Calculated properties

- SbAsO3 (P21/c): PBE signed distance to the hull of all other phases (positive above) -12 meV per atom